Computed values

crystal & symmetry & case & theory & theoretical energy band gap [eV] \\
\hline
ScLuSe2 & P4/mmm, no. 123 & - & HSE06 & 0.0 \\
ordered GaP0.5Sb0.5 & R3m, no. 160 & - & MS0 & 0.0 \\
MoTa3 & P2/m, no. 10 & - & revTPSS & 0.0 \\
YLiSSe & R3m, no. 160 & - & GW (G0W0@r2SCAN) & 3.2 \\
GaCsGeBrCl5 & P1, no. 1 & using the RbGaGeBrCl5 cell parameters & HSE12s & 4.0 \\
InAuY & P-62m, no. 189 & - & HSE06 & 0.0 \\
ZnHgSSe & P3m1, no. 156 & biaxial ε_∥ = +2%, (0001) plane & ωB97X & 5.0 \\
CaSrBa3O5 & Cm, no. 8 & - & PBEsol & 2.3 \\